* Mg in place of Ga at the interface of InAs on GaSb(001), 1.33×10¹⁴ per cm²: hybrid DFT (HSE06) energy at the Ga site in bulk GaSb relative to the main interface site 0.05 eV, relative energy E_rel at the gallium site in the 4th atomic plane of GaSb (main interface site as reference) 0.04 eV, energy for Ga-site substitution in the second GaSb atomic layer with respect to the main interfacial site 0.00 eV
* C_Ge or C_Si at the Si0.5Ge0.5/Si(001) interface, 1.69 x 10^14 cm^-2: DFT (r2SCAN) (remark: the alloy is an ordered stand-in) E(Si site, interior of Si) − E(main interface site) 0.05 eV, energy at the substitutional site in the sixth Si atomic layer relative to the main interface site 0.04 eV, energy at the substitutional site in the third Si atomic layer relative to the main interface site 0.00 eV, energy at the substitutional site in the second Si atomic layer relative to the main interface site 0.00 eV, energy of the substitutional solute in the first atomic layer on the Si side, relative to the primary interface site 0.12 eV, impurity energy on the Si sublattice in the first atomic plane of Si0.5Ge0.5, referenced to the principal interfacial site 0.08 eV
* TiSi(001)/Si(111) contact with Sn dopant atoms on interfacial Si sites, 1.95 x 10^14 cm^-2: hybrid DFT (HSE06) (remark: the contact is strongly strained; an idealized interface; the same calculation in r2SCAN failed its lab check) E(Si site, interior of Si) − E(main interface site) 0.46 eV, energy at the substitutional site in the third Si atomic layer relative to the main interface site 0.39 eV, energy of the substitutional solute in the first atomic layer on the Si side, relative to the primary interface site 0.00 eV, energy at the Si site in bulk TiSi relative to the main interface site 1.08 eV
* Al- or Ga-site Mg at the Al0.25Ga0.75As-on-GaAs(001) interface, 1.56 x 10^14 cm^-2: DFT (r2SCAN) energy at the Ga site in bulk Al0.25Ga0.75As relative to the main interface site 0.02 eV, energy at the Al site in bulk Al0.25Ga0.75As relative to the main interface site 0.06 eV
* C54-TiSi2(111)/Si(001) interface with Ga substituted for Si, 1.12 x 10^14 cm^-2: DFT (r2SCAN) (remark: an idealized interface; this method failed its lab check) E(Si site, interior of Si) − E(main interface site) 0.97 eV, ΔE (substituting for Si in Si atomic layer 7, with respect to the main interfacial site) 0.85 eV, energy at the substitutional site in the third Si atomic layer relative to the main interface site 0.30 eV, energy at the substitutional site in the second Si atomic layer relative to the main interface site 0.03 eV, energy of the substitutional solute in the first atomic layer on the Si side, relative to the primary interface site 0.00 eV, site energy of the impurity at a bulk Si lattice site in C54-phase TiSi2 with respect to the main interface site 0.73 eV
* WSi2(110)/Si(001) contact with B dopant atoms on interfacial Si sites, 1.12 x 10^14 cm^-2: hybrid DFT (HSE06) (remark: an idealized interface; the same calculation in r2SCAN failed its lab check) E(Si site, interior of Si) − E(main interface site) 1.35 eV, energy at the substitutional site in the third Si atomic layer relative to the main interface site 0.67 eV, energy of the substitutional solute in the first atomic layer on the Si side, relative to the primary interface site 0.00 eV, energy at the Si site in bulk WSi2 relative to the main interface site 1.79 eV
* oxygen on an interstitial interface site of a NiSi(101) film on Si(111), 1.95 x 10^14 cm^-2: DFT (r2SCAN) (remark: another sort of site lies lower; an idealized interface; this method failed its lab check) energy of an interstitial in bulk Si relative to the main interface site 0.60 eV, E_rel of the interface interstitial vs. the main interface site 0.00 eV, impurity energy on the Si sublattice in the first atomic plane of NiSi, referenced to the principal interfacial site -0.03 eV, energy of the interstitial configuration in the interior of the NiSi layer, measured from the primary interface site 3.19 eV, energy at the Ni site in bulk NiSi relative to the main interface site 2.39 eV
* PdGe(001)/Ge(111) contact with C dopant atoms on interfacial Ge sites, 1.2 x 10^14 cm^-2: DFT (r2SCAN) (remark: another sort of site lies lower; an idealized interface; this method failed its lab check) energy at the Pd site in bulk PdGe relative to the main interface site 1.08 eV